DFT results

Calculations on Cs6TeBr4 (space group Cmcm, orthorhombic) with r²SCAN+rVV10 yield a volume of 49.7 Å^3/atom.

With r2SCAN meta-GGA, we obtain for BaAl2O4 (space group P6322) an average partial charge on barium by Bader partitioning of 1.64 e, an average partial charge on aluminum by Bader partitioning of 2.56 e and an average partial charge on oxygen by Bader partitioning of -1.69 e.

Calculations on InSb2Te4 (space group Cmcm, orthorhombic) with r²SCAN+rVV10 yield a mass per unit volume of 6.44 g/cm³.

Calculations on Cu3PTe4 (space group Pmn21, orthorhombic) with r²SCAN+rVV10 yield an E_f of -0.01 eV/atom.

Calculations on BiYbBr6 (space group R3, rhombohedral) with r²SCAN+rVV10 yield an average partial charge on ytterbium by Bader partitioning of 1.93 e, an average partial charge on bismuth by Bader partitioning of 1.52 e and an average partial charge on bromine by Bader partitioning of -0.57 e.

With r2SCAN meta-GGA, we obtain for the 119Sn Mössbauer spectrum of SnPt2Pd4 (space group C2/m, monoclinic) an isomer shift at Sn nuclei (CaSnO3 or SnO2 standard) of 1.36 mm/s, an electric quadrupole splitting at the tin nucleus of 0.17 mm/s, a Sn-site Vzz of -1.98 ×10²¹ V/m² and a tin electric field gradient (EFG) asymmetry parameter of 0.30.

Calculations on TbNd2Rb3Te6 (space group C2/m, monoclinic) with r²SCAN+rVV10 yield a conduction-band effective mass of 0.49 m0.

With r²SCAN+rVV10, we obtain for C17H13NO3 (space group P-1) a 2p orbital population per N atom (occupied states) of 3.2 and an occupied N 2p band centre relative to the VBM of -5.50 eV.